Simulation summary

At the r2SCAN meta-GGA level, In2Bi [Fm-3m] shows a DOS within ~0.2 eV of EF of 0.714 states/eV per atom. At the DD-RSH-CAM level, rhombohedral C5As4 [R3c] shows a calculated energy band gap of 3.07 eV. At the vdW-DF2 level, cubic SrCu3Si4O12 [Im-3] shows an E_form of -2.06 eV per atom. According to PET-OMAD-S (machine-learned potential), tetragonal GaAlPSb [P-4m2] has a GH of 33.76 GPa, a polycrystalline Young's modulus (Hill) of 85.97 GPa, an elastic modulus C11 of 116.1 GPa, an elastic modulus C12 of 26.33 GPa, an elastic modulus C13 of 47.43 GPa and an elastic modulus C33 of 94.12 GPa. At the r2SCAN meta-GGA level, Na2TiN2 [P-3m1] (on the lattice of Cu2TiN2) shows a ⟨dNN⟩ of 2.091 Å and a mean bond length between the Na site and its 3 nearest neighbours of 2.140 Å. At the SevenNet-0 (machine-learned potential) level, monoclinic ZrTiVS6 [Cm] (remark: doubtful: it includes the strain energy of another functional's geometry) shows an E_form of -1.17 eV per atom. According to B3PW91, Zn2Cd2SSe3 [P-421m] (on the lattice of Mg2Zn2SSe3) has a calculated energy band gap of 2.42 eV. At the B1WC level, tetragonal Sr2HfTiO6 [P4/mmm] (at 5 GPa) shows a threshold energy for strong absorption (10 per micrometer) of 4.548 eV, a reflectivity at 589 nm of 13.06 %, a RI at 589 nm of 2.131, an optical extinction coefficient at a wavelength of 589 nm of 0.000, a RI at 193 nm of 1.966 and an optical extinction coefficient at a wavelength of 193 nm of 0.588.